Simulation summary

DFT (PBEsol) predicts that Sn substituting for Al in La5Pd2Al (Fmmm) (1 in 4) has a ΔE_sub of -1.27 eV.

optB88-vdW predicts that Sn(In) in Ca₂Zn₄InGa₃ (P4̄m2, no. 115) (on 1 of 4 sublattice sites) (remark: doubtful: it includes the strain energy of another functional's geometry) has a ΔE_sub of 0.24 eV.

r²SCAN+D3(BJ) predicts that As(Te) (site 1 of 3) in HgZn₄Te₅ (I4̄m2, no. 119) (on 1 of 25 sublattice sites) (remark: doubtful: it includes the strain energy of another functional's geometry) has a ΔE_sub of 1.25 eV.

mBEEF predicts that Ru(Rh) in Hf₃RhCu₂Al₃ (P31m, no. 157) (on 1 of 6 sublattice sites) (remark: doubtful: it includes the strain energy of another functional's geometry) has a ΔE_sub of 1.07 eV.

DFT (PBEsol) gives Cu substituting for Fe (next to 4 Fe and 8 Ni) in Fe3Ni5 (Cmmm) (1 in 12) a ΔE_sub of 0.17 eV.

DFT (r2SCAN) predicts that P(N) in Z phase (NbCrN) (on 1 of 8 sublattice sites) has a ΔE_sub of 4.23 eV.

hybrid DFT (HSE06) predicts that Ga(Si) in Sc₃Zn₄Si₂ (P31m, no. 157) (on 1 of 6 sublattice sites) has a ΔE_sub of 0.03 eV.

r²SCAN+rVV10 predicts that Zr(Ta) (3-fold site) in Ta₂NbMoC₃ (R3m, no. 160) (on 1 of 8 sublattice sites) has a ΔE_sub of -0.29 eV.

optPBE-vdW gives Co substituting for Fe (site 2 of 2) in 6H-BaFeO3 (P63/mmc) (1 in 6) a ΔE_sub of 1.10 eV.

DFT (PBEsol) predicts that Pt substituting for Ni in Ca2NiWO6 (P21/c) (1 in 4) has a ΔE_sub of 2.50 eV.

DFT-LDA predicts that Pt(Ir) in Ca₂La₂Ir (P2/m, no. 10) (on 1 of 6 sublattice sites) (remark: doubtful: it includes the strain energy of another functional's geometry) has a ΔE_sub of -0.48 eV.

DFT (r2SCAN) predicts that Ru(Ta) in Ba₄Ta₂O₉ (P6₃/m, no. 176) (on 1 of 4 sublattice sites) has a ΔE_sub of 7.29 eV.

DFT (PBEsol) predicts that Ta(Zr) (site 1 of 2) in MgZr₆Sn (P6̄m2, no. 187) (on 1 of 18 sublattice sites) has a ΔE_sub of 0.66 eV.

DFT-LDA predicts that Ni substituting for Si (site 2 of 2) in 4H-SiC (P63mc) (1 in 16) (remark: doubtful: it includes the strain energy of another functional's geometry) has a ΔE_sub of 4.34 eV.

hybrid DFT (HSE06) gives Cd(In) in LiCuIn₂Se₄ (I4̄2m, no. 121) (on 1 of 8 sublattice sites) (remark: doubtful: it includes the strain energy of another functional's geometry) a ΔE_sub of 1.27 eV.

r²SCAN+D3(BJ)-ATM gives Al(Zn) (site 1 of 2) in Mg₂Hg₃Zn₂Te₇ (P1, no. 1) (on 1 of 4 sublattice sites) a ΔE_sub of 0.87 eV.

DFT (PBEsol) predicts that Zr substituting for Hf in HfFe4Al (F-43m) (1 in 4) has a ΔE_sub of 0.05 eV.

DFT (r2SCAN) gives Zr(Hf) (6-fold site) in Hf₁₀VSnSb₄ (C2, no. 5) (on 1 of 20 sublattice sites) a ΔE_sub of -0.29 eV.

r²SCAN+SOC predicts that Cu(Ag) (next to 10 Ag and 2 Sn) in Ag₈Sn (I4/mmm, no. 139) (on 1 of 24 sublattice sites) (remark: doubtful: it includes the strain energy of another functional's geometry) has a ΔE_sub of 0.37 eV.

r²SCAN+D4+SOC predicts that Cu(Au) in SrAu₃Ag₂ (P6/mmm, no. 191) (on 1 of 18 sublattice sites) (remark: doubtful: it includes the strain energy of another functional's geometry) has a ΔE_sub of 0.50 eV.

DFT (r2SCAN) gives Cl(S) (site 2 of 5) in a sheet of ZrSn₄S₁₀ (on 1 of 20 sublattice sites) a ΔE_sub of -0.62 eV.

DFT (PBEsol) gives Co(Ni) in V₇Ni (I4/mmm, no. 139) (on 1 of 4 sublattice sites) a ΔE_sub of -0.24 eV.

PET-MAD-S 1.6 (machine-learned potential) predicts that Al(Si) in pentatitanium trisilicide (P6₃/mcm, no. 193) (on 1 of 18 sublattice sites) has a ΔE_sub of 1.43 eV.

r²SCAN+rVV10 gives F(B) (9-fold site) in Nb₃B₄ (C2/m, no. 12) (on 1 of 20 sublattice sites) a ΔE_sub of 0.64 eV.